Within DFT (PBEsol), wurtzite AlN with 12.5% Sr and 12.5% Si on the cation sublattice (no applied stress, one SQS realization with cell contents Al36Sr6Si6N48) is found to have a static relative permittivity εr normal to c at constant strain of 10.04 and a clamped static relative permittivity along the c axis of 11.01.

Within r2SCAN meta-GGA, wurtzite ZnO with 25% Li and 25% Al on the cation sublattice (no applied stress, one SQS realization with cell contents Zn24Li12Al12O48) (remark: not checked against measurements) is found to have a static relative permittivity εr normal to c at constant strain of 8.37 and a clamped static relative permittivity along the c axis of 8.80.

Within r2SCAN meta-GGA, wurtzite GaN with 6.25% Zn and 2.08% Mo on the cation sublattice (no applied stress, one SQS realization with cell contents Ga44Zn3MoN48) (remark: not checked against measurements) is found to have a static relative permittivity εr normal to c at constant strain of 10.36 and a clamped static relative permittivity along the c axis of 11.96.

w-Al0.67Sc0.33N:B with B at 16.7% of cation sites ((0001) film, +3% biaxial strain, one Al24Sc16B8N48 SQS) was studied in DFT (PBEsol) (remark: not checked against measurements), where its static relative permittivity εr normal to c at constant strain equals 12.20 and its clamped static relative permittivity along the c axis equals 20.83.